First-principles data

1. HfNbTe4 (#164), neutral Hf antisite on the Nb site, 24-atom cell, μ_i = μ_i(pure element): rVV10 E_form -1.14 eV